Computed values

Crystal & Case & Functional & Remark & Result \\
\hline
Cl2 on Ge(100)-(2×1) bearing an OH–H pair on every dimer in the same-side (non-alternating) arrangement along the row & molecular adsorption, coverage 0.78 nm⁻² & r2SCAN+rVV10 & not checked against measurements; at best metastable, as a reacted form is lower in r2SCAN+rVV10 & adsorption energy, negative when adsorption is favourable -0.48 eV \\
SiHCl3 adsorbed on Si-terminated tetragonal WSi2(112) precovered with 4.8 CH3 per nm² & 1.24 nm² cell & RPBE//rev-vdW-DF2 & the same calculation in rev-vdW-DF2 missed its lab check on clean surfaces & surface binding energy of the adsorbate, Eb (negative if bound) 0.19 eV; coverage-induced change in adsorption energy from the clean surface (positive if weaker) -0.04 eV \\